DFT results

Compound; Space group; System; Theory; Remark; E_surf [J m-2]
LaYAuZn(110); P4mm, #99; d_slab = 10.2 Å; HSE06; doubtful: it includes the strain energy of another functional's geometry; 0.92
NbRhNi; Amm2; (100) surface, 17.3 Å film; r2SCAN+rVV10; -; 2.81
tantalum dioxide(010); P21/c, #14; d_slab = 4.8 Å; r2SCAN; -; 1.44
CuInSn(101); P42/mmc, #131; d_slab = 10.9 Å; HSE06; doubtful: it includes the strain energy of another functional's geometry; 0.60
Y4AuCu2Zn(10-10); R-3m, #166; d_slab = 4.3 Å; HSE06; doubtful: it includes the strain energy of another functional's geometry; 1.20
Zr2WGe2(100); P4/mbm, #127; d_slab = 10.2 Å; PBEsol; -; 2.45
Ta2Al3(100); Fdd2, #43; d_slab = 6.8 Å; PBEsol; -; 1.82
Ca2AgN(001); Cmcm, #63; d_slab = 4.9 Å; r2SCAN+D3(BJ); -; 0.84
FeSi-type PtAl(001); -; d_slab = 9.7 Å; MEAM (force field); -; 1.40
Mg8Bi(110); I4/mmm, #139; d_slab = 13.7 Å; HSEsol+SOC; doubtful: it includes the strain energy of another functional's geometry; 0.79
HfTaNb(11-20); P3m1, #156; d_slab = 4.7 Å; r2SCAN; -; 2.13
Pb4SSeTe2; Cm; (010) surface, 6.6 Å film; PBEsol; -; 0.47